First-principles data

## substitutional H on an O site (H_O) in low-density amorphous InGaZnO4 (5.53 g/cm³), average over sites
HSE06 + transition-state theory with r²SCAN prefactors results
remark: a learned potential made the glass; not checked against measurements
log10 k_hop(100 °C) in s⁻¹, minimum-E_a H migration between metal cations, defect charge +1: -5.8
log10 k_hop(250 °C) in s⁻¹, minimum-E_a H migration between metal cations, defect charge +1: -0.2
log10 k_hop(400 °C) in s⁻¹, minimum-E_a H migration between metal cations, defect charge +1: 2.8